Computed values

crystal  symmetry  functional  energy of formation [eV/atom]  measured
La15Pt44B16  P4, No. 75  DFT-r2SCAN  -0.95  -
Co2Ge3TaO12  Cmm2, No. 35  r2SCAN+U  -1.84  -
ScZr3Si5Sb  Cmcm, No. 63  DFT-r2SCAN  -0.75  -
Zn2SiO4-I  -  DFT-r2SCAN  -2.26  formation enthalpy -1636.7 kJ/mol (298 K)
normal spinel Mg2TiO4  -  DFT-r2SCAN  -3.16  formation enthalpy -3.203 eV/atom (298 K)
Sc2Mg2Zr4Nb2Al9  P-6m2, No. 187  DFT-r2SCAN  -0.44  -
Fe2GaB2  Cmmm, No. 65  DFT-r2SCAN  -0.14  -
CsAuTe  R-3  r2SCAN+rVV10  -0.67  -